DFT results

[ωB97M-V//ωB97X-D3(BJ)] gas-phase dissociation SiEtF2⁺ → SiEtF⁺ + F (remark: not checked against measurements): dissociation energy at 0 K = 6.19 eV
[transition-state theory on HSE06-D3(BJ)//r2SCAN+rVV10] amorphous HfO2 with 6.7 OH/nm², reaction [C6H6N]* + Hf(MeCp)2Me2 → Me* + [C6H6N]Hf(MeCp)2Me (Hf(MeCp)2Me2 = dimethylbis(methylcyclopentadienyl)hafnium) at a full inhibitor layer of aniline (bound by aniline + OH* → C6H6N* + H2O; 4.2 per nm²), 1.19 nm² periodic slab, gas held at 10 Pa (remark: not checked against measurements; a higher saddle may lie on the way; crowded by its periodic images; from a constrained structure, not a true saddle; one patch of a glass that a learned potential made; with estimated vibrations): log10 of the net rate per site in s⁻¹, ignoring competing reactions (150 °C) = -21.9, log10 of the net rate per site in s⁻¹, ignoring competing reactions (250 °C) = -18.3, log10 of the net rate per site in s⁻¹, ignoring competing reactions (350 °C) = -15.9
[harmonic transition-state theory on r2SCAN+rVV10//rev-vdW-DF2] the reaction Ru(PF3)3* → Ru(PF3)2* + PF3* on Al-terminated RuAl(100) (remark: the same calculation in rev-vdW-DF2 missed its lab check on barriers; an adsorbate has partly split; the barrier may be too low, as DFT didn't follow the whole path): log10 of the backward rate constant in s⁻¹ (300 °C, per site at unit coverages) = 2.5
[DFT (PBEsol)] (Ta, N) co-doped rutile TiO2 with 2 Ta replacing Ti and 2 N replacing O in 8 formula units, lowest-energy configuration found, relaxed to zero stress, space group P1, parent rutile axes with a ≤ b (remark: not checked against measurements; undoped rutile TiO2 comes out much too soft; includes local shifts around the defects): mean polar displacement of Ti along a = 0.036 Å, mean polar displacement of Ti along b = 0.022 Å, mean polar displacement of Ti along c = 0.057 Å
[ωB97X-D3(BJ)] gaseous InH3(NCMe)⁺, doublet, in loosely held pieces, cation of: (acetonitrile)trihydridoindium: zero-point energy = 1.669 eV
[r2SCAN+rVV10] GeH4 adsorbed on single-layer MoS2 without a substrate, non-dissociative adsorption, θ = 0.72 nm⁻²: deformation energy of the surface = 0.00 eV, deformation energy of the adsorbate = 0.00 eV, interaction energy of the deformed adsorbate and surface = -0.18 eV, nonlocal dispersion term of the adsorption energy = -0.14 eV, zero-point energy change on adsorption = 0.02 eV, highest harmonic wavenumber of the adsorbate = 2162 cm-1
[DFT (LDA)] polar orthorhombic (Pca2_1) HfO2, Sc on 6.25% of cation sites, compensating O vacancies on 1.56% of O sites, uncompensated O vacancies on 3.12% of O sites, mechanically free, single Hf30Sc2O61 SQS, monodomain, long axis as 1, polarization as 3, sign of P taken from the fluorite reference (remark: not checked against measurements): piezoelectric constant d33 = -3.4 pm/V, piezoelectric constant d31 = -0.8 pm/V, piezoelectric constant d32 = -1.7 pm/V, piezoelectric constant d15 = -1.4 pm/V, piezoelectric constant d24 = 7.6 pm/V, piezoelectric constant d33,f of a clamped film (along c) = -4.32 pm/V
[hybrid DFT (HSE06)] near-interfacial V_O center in the Al2O3 (amorphous)/β-Ga2O3(-201) stack, 0.8 Å into the β-Ga2O3 from interface 2, at a site bonded to 3 Ga (remark: one site in one model): net spin moment (charge state +1) = 1 μB, shortest distance across the vacancy, Ga-Ga (charge state +1) = 3.16 Å, largest Hirshfeld spin of one atom, on Ga (charge state +1) = 0.43 μB
[DFT (PBEsol)] MnP-type NiSi, nickel-site vacancy (VNi) (remark: not checked against measurements): lowest principal value of the elastic dipole (positive if it expands the crystal) = -6.4 eV, middle principal value of the elastic dipole (positive if it expands the crystal) = -5.2 eV, highest principal value of the elastic dipole (positive if it expands the crystal) = -4.5 eV
[r2SCAN on r2SCAN+rVV10 geometries] phosphosilicate glass with one P to eight Si (modelled as Si32P4O74), one H2O molecule, at one cell's lowest site, centred 2.53 Å from the nearest atom of the undisturbed glass, closest contact H to O 1.72 Å (remark: not checked against measurements; the glass is a bond-switching model): solution energy (from the free gas, negative if bound) = -0.48 eV
[r2SCAN-D4//ωB97X-D3(BJ)] the gas-phase dissociative electron attachment e⁻ + SiHBr2I → SiBr2I⁻ + H (remark: not checked against measurements): thermochemical threshold energy at 0 K = 0.48 eV
[DFT (r2SCAN)] O vacancy in a stack of monoclinic HfO2(010) sandwiched between Pt(111) electrodes, in m-HfO2, 4.1 Å from the outermost atomic plane of the electrode at interface 1, coordinated by 3 Hf, 9.4×10¹³ cm⁻² (remark: one site in one model; the defect moves or rebonds away from this site; includes another atom's leaving its site; not checked against measurements): formation energy at the electrode's Fermi level (against O2 molecules) = 2.70 eV, scavenging energy to move this site's O into the electrode (negative if favourable) (between the electrode's inner atoms) = 3.79 eV, energy to move this site's O to the nearer interface (negative if favourable) = 0.17 eV
[DD-RSH-CAM] 2H-Se2W, arsenic on the tungsten site (AsW) (remark: this method missed its lab check): transition level above valence band (0/-1) = 0.57 eV, transition level below conduction band (0/-1) = 0.94 eV
[rev-vdW-DF2] hydroxyl-covered (0001) plane of α-phase Al2O3 with 15.3 × 10¹⁴ bridging OH groups per cm², ordered monolayer of the aminosilane C14H16F17NSi (O-H* + R-SiMe2(NMe2) → O-SiMe2R* + HNMe2, R = 1H,1H,2H,2H-perfluorodecyl) (remark: not checked against measurements; a small difference, which magnifies errors): reaction energy per added molecule (on going from 2.04 to 2.56 per nm², negative if favourable) = -0.7 eV, reaction energy per added molecule (on going from 2.56 to 3.41 per nm², negative if favourable) = 6.2 eV
[transition-state theory on RPBE with r2SCAN+rVV10's prefactor] single Au adatom on a pseudomorphic Au overlayer one atomic layer thick on Ru(0001) (remark: not checked against measurements; the added element's arrangement is assumed; only a scale, as the barrier is under 3 kT): rate per path of hopping in the easiest direction (25 °C) = 7.6e+10 s⁻¹, rate per path of hopping in the easiest direction (100 °C) = 1.3e+11 s⁻¹, rate per path of hopping in the easiest direction (250 °C) = 2.4e+11 s⁻¹, rate per path of hopping in the easiest direction (400 °C) = 3.3e+11 s⁻¹
[rev-vdW-DF2] SiH2F2 adsorbed on tetragonal MoSi2(110) with mixed Mo/Si termination: zero-point energy change on adsorption = -0.07 eV, net Bader charge on the adsorbate = -0.54 e, work function change on adsorption (one adsorbate per 1.25 nm²) = 0.61 eV, highest harmonic wavenumber of the adsorbate = 1559 cm-1
[r2SCAN+rVV10] otherwise H-covered Ge(110), loss peak (mostly the Ge-H stretch of GeH bonded to three Ge) in the infrared difference spectrum (after less before, reacting groups only, field normal to the surface, 20 cm-1 line width) of the step Si2H6(g) → Si2H5* + H* (at two bonded surface atoms (bare Ge and bare Ge)), 1.4 nm² cell (remark: not checked against measurements; this method's intensities are noisy on Si and Ge, and weak ones by twofold or more; the product may have lower forms): infrared intensity lost (per cell, as that of one line of the same height) = 16 km/mol
[harmonic transition-state theory on rev-vdW-DF2] reaction Ir(cod)* + O* → Ir* + cyclo[CH(O)CH2CH2CHCHCH2CH2CH]* on Ir(111), cod: 1,5-cyclooctadiene (remark: this method missed its lab check on barriers; only an estimate, as no saddle converged): log10 of the forward rate constant in s⁻¹ (200 °C, per site at unit coverages) = -19.7, log10 of the forward rate constant in s⁻¹ (300 °C, per site at unit coverages) = -14.1, log10 of the forward rate constant in s⁻¹ (400 °C, per site at unit coverages) = -10.2, log10 of the backward rate constant in s⁻¹ (300 °C, per site at unit coverages) = 1.0
[HISS] monoclinic ZrO2 (P21/c), Rh on Zr's site, net spin 0 μB at charge -1 and 1 μB at charge -2 (remark: one charge is never the lowest (negative U); the host also self-traps holes; such values missed their lab check): vertical emission energy if radiative (hole capture at charge -2) = 2.99 eV, vertical photoionization energy (hole release from charge -1) = 5.89 eV
[PBE0-D3(BJ)/SMD//B3LYP-D4] the aqueous cleavage of the Ga-As bond of Ga(OH)2(H2O)-AsH2 (a cluster model of GaAs) by HBr, 3 further explicit waters, etchant at 1 mol/L, its parts already together, a path on which the metal first binds the new group (remark: this method missed its lab check; the change with temperature is unreliable; the metal has fewer neighbors than in many solids, so may react far more easily than its film; the metal may hold too few waters; ωB97M-V's barriers on metals are below measured ones): log10 of the Eyring rate per bond in s⁻¹ (80 °C, 1 mol/L of preassociated etchant) = 2.5
[r2SCAN+rVV10 with HSE06 band edges] wurtzite CdS (P63mc), interstitial W, in the growth that favours it most, with chemical potentials relative to the elements of 0 eV for W (remark: a lower state may be missing; not checked against measurements): formation energy with Fermi level at valence band top (charge +2) = 2.03 eV, formation energy with Fermi level at valence band top (charge +1) = 3.54 eV
[DFT (r2SCAN)] amorphous In-Zn oxide (In:Zn = 5:1), In atom (neighbours O at 2.03, 2.15, 2.16, 2.31 and 2.36 Å; H at 1.82 Å; nearest metal Zn at 2.98 Å; 1.82 Å from the defect) at interstitial H (charge -1; as H on metal; nearest metals In at 1.8 Å, In at 2.6 Å, In at 2.7 Å, In at 3.0 Å and In at 3.1 Å) (remark: such values missed their lab check, which had only other elements; a learned potential made the glass; usually not the lowest form at this charge): quadrupole coupling C_Q of ¹¹⁵In = 217 MHz, field-gradient asymmetry η = 0.61
[r2SCAN+rVV10] amorphous Al3O3N, one H2 molecule, at one cell's lowest site, centred 2.21 Å from the nearest atom of the undisturbed glass, closest contact H to O 2.04 Å, at rest (remark: a learned potential made the glass; for the intact gas, which may also react with the glass): Bader charge of the molecule = -0.04 e, bond length in the molecule = 0.747 Å, largest displacement of an atom of the glass = 0.10 Å, strain energy of the glass = 0.07 eV
[hybrid DFT (HSE06)] cubic BAs (F-43m), interstitial P, with the pure elements as reservoirs (remark: a lower state may be missing; not converged with the cell's size; not checked against measurements): formation energy with Fermi level in mid gap = 6.79 eV, most stable charge with Fermi level in mid gap = -1 e, formation energy with Fermi level at valence band top (charge -1) = 7.70 eV